According to r²SCAN-L, tetragonal MoPd8 in I4/mmm (biaxial ε∥ = +1.5%, (001) plane) (remark: doubtful: the average over energy may be far from the value at the Fermi level itself, and can even change the other way) has a density of states within about 0.2 eV of the Fermi level of 0.874 states/eV per atom.
According to r²SCAN+D3(BJ), 1T-NbSe2 has a density of states within about 0.2 eV of the Fermi level of 0.592 states/eV per atom and a mean Fermi velocity of 4.605 10⁵ m/s.
At the AM05+U level, monoclinic GdC2 in C2/c shows a density of states within about 0.2 eV of the Fermi level of 0.258 states/eV per atom, a spin polarisation near the Fermi level of -1.08 % and a largest spin moment on one atom of 6.880 μB.
According to v2-sregTM, V6MoFe in P4/mmm (+1.6% biaxial strain in the (001) plane) has a density of states within about 0.2 eV of the Fermi level of 1.053 states/eV per atom.